Computed values

1. the product complex of the gas-phase ligand exchange TaI5 + Al(N(CH3)2)3 → Ta(N(CH3)2)I4 + Al(N(CH3)2)2I, singlet: ωB97X-D3(BJ) Al-I distance (bond that the reaction forms) 2.50 Å, Al-I Mayer bond order (bond that the reaction forms) 1.01